Ba₃Pd₃Zn₃Ga₂Si (Cm, no. 8) by DFT (r2SCAN) => average distance between Ga and its 6 nearest neighbours 2.595 angstrom, average distance between Si and its 6 nearest neighbours 2.578 angstrom
Cu3Al2GaS6 (C2/m) by hybrid DFT (HSE06) => average distance between Ga and its 6 nearest neighbours 2.450 angstrom, average distance between Al and its 6 nearest neighbours 2.414 angstrom
Tl₃GaO₄Cl₄ (Fmm2, no. 42) by r2SCAN+D3(BJ) => average distance between Ga and its 6 nearest neighbours 2.149 angstrom
yttrium aluminum gallium oxide (Y₂AlGaO₆) (P2₁/c, no. 14) by hybrid DFT (HSE06) => average distance between Ga and its 6 nearest neighbours 1.985 angstrom, average distance between Al and its 6 nearest neighbours 1.914 angstrom
indium gallium aluminum oxide (In₅GaAl₂O₁₂) (P1, no. 1) by hybrid DFT (HSE06) => average distance between Ga and its 6 nearest neighbours 2.052 angstrom